Calculated properties

α-alumina, Fe-on-Al substitution, charge +1, spin 1, about C1 symmetry, nucleus: O with 1 Fe at 1.87 Å and 3 Al at 1.88 to 2.03 Å, 1.87 Å from the atom with the most spin, the lower in isotropic coupling's size of 2 such
functional: HSE06 hybrid DFT
¹⁷O principal hyperfine coupling constant (smallest in magnitude): -2.93 MHz
intermediate-magnitude principal value of the ¹⁷O hyperfine tensor: -7.55 MHz
¹⁷O A-tensor eigenvalue of largest magnitude: 9.01 MHz
core spin-polarisation contribution to A_iso(¹⁷O): -0.16 MHz

low quartz (silica), Al-on-Si substitution next to a Cu interstitial defect, charge +1, spin 1/2, about C1 symmetry, nucleus: O with 1 Si at 1.64 Å, 1 Al at 1.81 Å and 1 Cu at 1.86 Å, 1.86 Å from the atom with the most spin
functional: HSE06 hybrid DFT
¹⁷O principal hyperfine coupling constant (smallest in magnitude): -17.5 MHz
intermediate-magnitude principal value of the ¹⁷O hyperfine tensor: -17.6 MHz
¹⁷O A-tensor eigenvalue of largest magnitude: -59.6 MHz
core spin-polarisation contribution to A_iso(¹⁷O): 10.3 MHz

HfO2 in Pca21, Al on Hf's site, charge +1, spin 1, about C1 symmetry, nucleus: O with 3 Hf at 2.04 to 2.12 Å, 2.65 Å from the atom with the most spin
functional: HSE06 hybrid DFT
remark: a lower, rearranged state exists; the electron may be partly the host's own
¹⁷O principal hyperfine coupling constant (smallest in magnitude): 0.87 MHz
intermediate-magnitude principal value of the ¹⁷O hyperfine tensor: 1.20 MHz
¹⁷O A-tensor eigenvalue of largest magnitude: -7.53 MHz
core spin-polarisation contribution to A_iso(¹⁷O): 2.25 MHz